Within DFT (r2SCAN), the (001) surface plane of Al17Co21PdTe2 (#107) is found to have an adsorption energy of OH by r2SCAN of 1.05 eV, an adsorption energy of H2O by r2SCAN of -0.25 eV and an adsorption energy of OH less that of H2O by r2SCAN of 1.30 eV.

AuN2Ta (#2) was studied in DFT (r2SCAN), where its net magnetic moment equals 0.00 μB per atom.

24R-carborundum (#160) was studied in the study of doping limits (r2SCAN, against HSE06's band edges), where its n-type doping limit below the conduction-band bottom equals -1.88 eV, its p-type doping limit above the valence-band top equals -0.60 eV and its lower doping limit equals -1.88 eV.

Within DFT (r2SCAN), Co4GeSi7 (P-43m) is found to have a bulk modulus of 192 GPa.

FFeNO3 (#33) was studied in r2SCAN+U+rVV10, where its volume equals 12.9 Å³ per atom.

Within DFT (r2SCAN), HfRu8Si7 (P4/mmm) is found to have a bulk modulus of 269 GPa.

Within DFT (r2SCAN), C2SnZr3 (#194) is found to have a bulk modulus of 158 GPa.

As32Be16NiSi16 (#1) was studied in DFT (r2SCAN), where its shear modulus equals 62 GPa and its Young's modulus equals 149 GPa.

Within DFT (r2SCAN), Ti3Cr3O (Fd-3m) is found to have a largest atomic moment of 1.48 μB, a magnetisation of 0.00 T and a size of the spin polarisation at Fermi level of 0.00 %.

The (001) surface plane of AgIn3Mn3PdRh4 (#4) (slab: large) was studied in RPBE, where its adsorption energy of O by RPBE equals 0.77 eV, its adsorption energy of CO by RPBE equals -0.64 eV and its adsorption energy of O less that of CO by RPBE equals 1.41 eV.

Within r2SCAN+rVV10, Ba2BiO5Rh (#46) is found to have a volume of 16.1 Å³ per atom.

Al5Cu2Ni2Pt (#166) was studied in DFT (r2SCAN), where its bulk modulus equals 162 GPa.

Within DFT (r2SCAN), the (111) surface plane of FeNi3Si8 (#221) (remark: on (111), O next to Si, H to Ni) is found to have a barrier to splitting gaseous H2O in r2SCAN of 0.22 eV, a barrier to splitting adsorbed H2O in r2SCAN of 0.47 eV and a transition-state energy for splitting H2O in r2SCAN of 0.22 eV.

Within DFT (r2SCAN), AgAl2AsS2 (#36) is found to have a formation energy of -0.79 eV per atom.

AlCaCu (#74) was studied in DFT (r2SCAN), where its calculated band gap equals 0.00 eV.

B8O2RbSc4Ti (#166) was studied in r2SCAN+rVV10, where its density equals 4.17 g/cm³, its energy above competing phases equals 60 meV/atom, its cohesive energy equals 6.35 eV/atom and its states at Fermi level equals 0.18 per eV per atom.

Within DFT (r2SCAN), Cd10GdNaO8S4 (#1) is found to have a formation energy of -1.24 eV per atom.

I24Mn13Si2 (#147) was studied in r2SCAN+U+rVV10, where its volume equals 33.1 Å³ per atom.

Within DFT (r2SCAN), the (11-20) surface plane of Ga3O7P (#160) is found to have a surface energy of 1.96 J/m².

The (110) surface of YSc2TlN (P4/mmm) was studied in DFT (r2SCAN), where its work function equals 3.55 eV.

Within DFT (r2SCAN), Al2NiPd2Si (#19) is found to have a bulk modulus of 175 GPa.

Within DFT (r2SCAN), copper(I) tetrathiophosphate (#31) is found to have a calculated least direct gap of 1.46 eV.

Within DFT (r2SCAN), Ag8AuO64Sc7Se16 (#12) is found to have a formation energy of -1.20 eV per atom.

Within the study of doping limits (r2SCAN, against HSE06's band edges), ZnSn3O7 (P2/m) is found to have a p-type doping limit above the valence-band top of 1.52 eV and a n-type doping limit below the conduction-band bottom of -0.57 eV.